Calculated properties

RPBE on r2SCAN geometries run on hexagonal TaN (tantalum nitride) (P-6m2, #187), vacancy-mediated rhodium diffusion, on N's site, paired with a vacancy of N (remark: not checked against measurements; activation energies built on it missed their lab check) finished: migration energy in the (001) plane = 3.73 eV, upper bound on the migration barrier for three-dimensional diffusion = 4.19 eV, energy of the highest solute–vacancy exchange transition state above the lowest-energy solute–vacancy pair = 3.73 eV